reaction Si2H6* + F* → SiH3SiH2* + HF* on Si-terminated Mo3Si(110) precovered with 14.8 F per nm², simulation cell of 1.35 nm² in the surface plane | rev-vdW-DF2 (remark: this method missed its lab check on clean surfaces' barriers; the surface itself rearranges; the layer rearranges into a lower form than its reference; it may split as it lands; the layer has a lower arrangement that the search missed; the barrier may be too high, as the path starts above the reactants' lowest state; the layer rearranges into a higher form than its reference, and a lower one may exist; may include a further rebuilding of the surface) | E_a relative to separately adsorbed reactants: 2.10 eV
Ta(CH3)3(NH)Cl2* dissociation into Ta(CH3)2(NH)Cl2* + CH3* on the nitrogen-terminated (10-11) surface of ε-TaN | r2SCAN+rVV10//rev-vdW-DF2 (remark: this method puts whole depositions too far uphill) | reaction energy with each species adsorbed separately: -1.83 eV
an extra F atom in amorphous Ti42Si8N50, mean over cells, no tunneling | RPBE + harmonic transition-state theory on rescaled r2SCAN geometries and vibrations (remark: not checked against measurements; a most stable site has a host atom moved to another place, and a lower one may have been missed; mostly host atoms move at a saddle, so the prefactor is poor; for H in metallic glasses such barriers are mostly above the measured ones; a learned potential made the glass; may be off by several orders of magnitude) | log₁₀ D (D in m²/s) at 25 °C: -52.3 | log₁₀ D (D in m²/s) at 100 °C: -43.2 | log₁₀ D (D in m²/s) at 400 °C: -27.0
non-crystalline In–Ga–Zn oxide with [In]:[Ga]:[Zn] = 10:1:1, In atom (bonded to 4 O; 3.67 Å from the defect) at an O vacancy with one H 3.1 Å away (charge -1; as H on metal; the missing O was bonded to 4 In; the metals nearest to the vacant site are In at 1.7 Å, In at 1.9 Å, In at 2.2 Å, In at 3.1 Å and In at 3.7 Å) | r2SCAN meta-GGA (remark: not checked against measurements; a learned potential made the glass; it may ionize in a larger cell; metals trap two of the electrons, and in HSE06 such forms are almost never as stable as charge +1; without the cell's charged background, about 0.2 eV higher per unit of positive charge; with the core hole its sign may differ) | initial-state contribution to the In 1s binding energy shift from the average over In atoms in the defect-free film: 0.15 eV | initial-state ΔBE(In 1s) vs. the same atom without the defect: 0.10 eV